First-principles data

With HSE06, we obtain for Rh_La in A-La2O3 a closest rhodium–oxygen distance, charge state +4 of 1.94 Å and a Rh displacement from the ideal lattice site, charge state +4 of 0.45 Å.
With HSE06, we obtain for Rh on Si's site in HfSiO4 (I41/amd) a closest rhodium–oxygen distance, charge state +2 of 1.74 Å, a Rh displacement from the ideal lattice site, charge state +2 of 0.30 Å, a closest rhodium–oxygen distance, charge state +1 of 1.79 Å, a Rh displacement from the ideal lattice site, charge state +1 of 0.00 Å, a closest rhodium–oxygen distance, charge state 0 of 1.83 Å and a Rh displacement from the ideal lattice site, charge state 0 of 0.01 Å.
With HSE06, we obtain for Rh_Ti in rhombohedral BaTiO3 (remark: this charge state isn't settled) a closest rhodium–oxygen distance, charge state +5 of 1.81 Å and a Rh displacement from the ideal lattice site, charge state +5 of 0.08 Å.